A neutral Se$_\text{Te}$ center (site 2 of 4) in Zn$_3$SeTe$_2$ (P3m1) (36-atom cell, from the pure elements) was studied in PBEsol, where its defect formation energy equals -0.52 eV.